First-principles data

PET-OMAD-S (machine-learned potential) run on ZrTiSi2 (Pmn21) finished: minimum optical phonon frequency ω_min at the Γ point (imaginary modes negative) = 154.3 cm⁻¹